Crystal, Symmetry, Case, Functional, Remark, Result
ordered Hf0.5Zr0.5O2, "Pc, no. 7", "vacancy–silicon complex (VO–SiHf), on the O site with 2 Hf + 1 Zr neighbours at a mean 2.11 Å, net spin 1 μB at charge +1 and 0 μB at charge 0, in a metastable form at charge +1", DFT-HSE06, it has rearranged away from the named sites; one charge is never the lowest (negative U); such energies were too low in their lab check, "E_em^vert (e⁻ capture, initial q = +1) 1.39 eV; vertical optical ionization energy, electron to the conduction band, initial charge state 0 4.30 eV"
diamond cubic Si, -, "silicon–germanium complex (Si_i–Ge_Si), net spin 1 μB at charge +1 and 0 μB at charge 0, in a metastable form at charge 0", DFT-r2SCAN, one charge is never the lowest (negative U); it has rearranged away from the named sites; such energies were too low in their lab check, "E_em^vert (e⁻ capture, initial q = +1) 0.12 eV; vertical optical ionization energy, electron to the conduction band, initial charge state 0 0.65 eV; classical (Franck-Condon) emission energy for radiative hole capture at charge 0 0.12 eV; Franck-Condon photoionization energy for hole release from charge +1 0.66 eV"
monoclinic HfO2, "P21/c, no. 14", "copper–scandium complex (Cu_i–Sc_Hf), net spin 1 μB at charge +1 and 0 μB at charge 0", DFT-HSE06, the host also self-traps holes; such energies were too low in their lab check, classical (Franck-Condon) emission energy for radiative hole capture at charge 0 1.15 eV; Franck-Condon photoionization energy for hole release from charge +1 4.23 eV
beta-SiC, -, "boron replacing carbon (BC), net spin 1 μB at charge 0 and 0 μB at charge -1", DD-r2SCAN, such values missed their lab check, "E_em^vert (e⁻ capture, initial q = 0) 1.33 eV; vertical optical ionization energy, electron to the conduction band, initial charge state -1 2.14 eV; classical (Franck-Condon) emission energy for radiative hole capture at charge -1 0.47 eV; Franck-Condon photoionization energy for hole release from charge 0 1.27 eV"
rutile TiO2, "P42/mnm, no. 136", "titanium monovacancy (VTi), net spin 2 μB at charge 0 and 1 μB at charge -1", HISS, one charge is never the lowest (negative U); depends on the cell's size; such values missed their lab check, "E_em^vert (e⁻ capture, initial q = 0) 0.42 eV; vertical optical ionization energy, electron to the conduction band, initial charge state -1 4.12 eV"
wurtzite GaN, -, "phosphorus–calcium complex (PN–CaGa), net spin 1 μB at charge 0 and 0 μB at charge -1", DD-r2SCAN, the pair isn't bound at some charges; such values missed their lab check, "E_em^vert (e⁻ capture, initial q = 0) 1.76 eV; vertical optical ionization energy, electron to the conduction band, initial charge state -1 2.88 eV; classical (Franck-Condon) emission energy for radiative hole capture at charge -1 0.81 eV; Franck-Condon photoionization energy for hole release from charge 0 1.93 eV"
hexagonal La2O3, P-3m1, "Co on La's site, net spin 2 μB at charge -2 and 1 μB at charge -3", DFT-r2SCAN, it has rearranged away from the named sites; the host also self-traps holes; such energies were too low in their lab check, classical (Franck-Condon) emission energy for radiative hole capture at charge -3 3.12 eV